Nb4CN2(100) surface (I-4m2), d_slab = 4.4 Å | PET-OMat-S (machine-learned potential) | surface energy 1.59 J/m2
gallium aluminum phosphide (GaAlP2) (P3m1), (11-20) slab, d_slab = 5.7 Å | PBE (remark: doubtful: it includes the strain energy of another functional's geometry) | surface energy 0.79 J/m2
2H-ScCuO2(11-20) surface, d_slab = 6.5 Å | r2SCAN+D3(BJ) | surface energy 1.36 J/m2
B2 RuAl(110) surface (Pm-3m), d_slab = 6.3 Å | PBE (remark: doubtful: it includes the strain energy of another functional's geometry) | surface energy 2.17 J/m2
BeGeAs2(11-20) surface (R3m), d_slab = 7.6 Å | PBE+rVV10L (remark: doubtful: it includes the strain energy of another functional's geometry) | surface energy 0.86 J/m2
Si3C2Ge (I-4m2), (100) surface, 6.5 Å film | PBE (remark: doubtful: it includes the strain energy of another functional's geometry) | surface energy 1.20 J/m2
calcium chloride (CaCl2) (Fm-3m), (110) slab, d_slab = 4.7 Å | PBE (remark: doubtful: it includes the strain energy of another functional's geometry) | surface energy 0.14 J/m2
rhombohedral Al4C3(11-20) surface (R-3m), d_slab = 5.0 Å | PBE (remark: doubtful: it includes the strain energy of another functional's geometry) | surface energy 2.07 J/m2
intermetallic Au3Ag2(001) surface (Immm), d_slab = 7.2 Å | PBEsol | surface energy 1.17 J/m2
HfSiC2(11-20) surface (P3m1), d_slab = 10.1 Å | r2SCAN | surface energy 1.42 J/m2
sodium bismuth selenide (NaBiSe2) (Fd-3m), (001) slab, d_slab = 9.1 Å | PBE | surface energy 0.23 J/m2
intermetallic ScAg2(110) surface (I4/mmm), d_slab = 5.0 Å | PBE | surface energy 1.02 J/m2
Ti2Al2CN (Imm2), (010) surface, 6.2 Å film | PBEsol | surface energy 1.37 J/m2
hcp Al (P63/mmc), (10-10) surface, 9.8 Å film | EAM (force field) | surface energy 0.92 J/m2; vs expt.: Al (Fm-3m): mean surface energy = 0.98 J/m² (crystal-vapor)
TiSi (Cmmm), (010) surface, 8.4 Å film | r2SCAN | surface energy 1.21 J/m2
Ti2Ag (I4/mmm), (110) surface, 16.1 Å film | PBE (remark: doubtful: it includes the strain energy of another functional's geometry) | surface energy 1.84 J/m2
intermetallic InBi(100) surface (P4/nmm), d_slab = 4.9 Å | PET-OMAD-S (machine-learned potential) | surface energy 0.38 J/m2
B1 NaI(110) surface, d_slab = 9.1 Å | PET-OMat-S (machine-learned potential) | surface energy 0.17 J/m2
Ga3AsSb2(11-20) surface (P3m1), d_slab = 8.6 Å | PBE | surface energy 0.43 J/m2
Mo3TlTe3 (P63/m), (0001) surface, 6.8 Å film | MACE-MPA-0 (machine-learned potential) | surface energy 0.65 J/m2
wilkmanite (Ni3Se4), (110) slab, d_slab = 3.5 Å | MACE-MPA-0 (machine-learned potential) | surface energy 0.45 J/m2
InGa2P3 (I-4m2), (100) surface, 3.9 Å film | PBEsol | surface energy 0.63 J/m2
cobalt tungsten phosphide (CoWP) (Pnma), (010) slab, d_slab = 5.6 Å | PBE | surface energy 2.45 J/m2
GeSiO4(010) surface (Cmmm), d_slab = 6.1 Å | PBEsol | surface energy 0.91 J/m2
lithium fluoride (LiF) (Fm-3m), (001) slab, d_slab = 22.0 Å | PET-OMAD-S+D3(BJ) (machine-learned potential) | surface energy 0.72 J/m2; vs expt.: LiF (Fm-3m): surface energy = 0.34 J/m² (experimental)
intermetallic IrIn2(010) surface (Fddd), d_slab = 5.0 Å | MACE-MPA-0 (machine-learned potential) | surface energy 0.88 J/m2
Pd2GeSi(100) surface (Pmn21), d_slab = 6.9 Å | PBEsol (remark: doubtful: it includes the strain energy of another functional's geometry) | surface energy 1.46 J/m2
baddeleyite-type TaNO(001) surface, d_slab = 5.2 Å | SevenNet-0 (machine-learned potential) | surface energy 1.24 J/m2
intermetallic TiMoCo(010) surface (Ima2), d_slab = 11.7 Å | PBEsol | surface energy 2.90 J/m2
Mg2AgCuAs2 (P-4m2), (001) surface, 6.6 Å film | PBE | surface energy 0.51 J/m2
HfO2 (P42/nmc), (100) surface, 5.4 Å film | PBEsol (remark: doubtful: it includes the strain energy of another functional's geometry) | surface energy 1.92 J/m2
Na2PS3 (C2/m), (110) surface, 16.7 Å film | PET-MAD-S 1.6 (machine-learned potential) | surface energy 0.21 J/m2